Calculated properties

r2SCAN meta-GGA predicts that Cu2ZrO3 (P21/c) has a D_calc of 5.62 g/cm^3, an E_compound − E_competing phases of 79 meV per atom and an atomization energy per atom of 5.72 eV per atom.